crystal & case & theory & remark & ionisation energy (from the bulk band edge, polarization's positive face) [eV] & ionisation energy (from the bulk band edge, polarization's negative face) [eV] \\
\hline
slab model of the orthorhombic Pca21 ZrO2 (111) surface (free-standing, 10 cation layers) & P ∥ c, OH⁻(ads) on the P+ face and H⁺(ads) on the P− face, 1 of each per 46 Å² cell & one-shot HSE06 on r2SCAN+rVV10 orbitals and geometries & this method missed its lab check; sensitive to the arrangement of H; the k-mesh can miss a band edge & 7.70 & 7.08 \\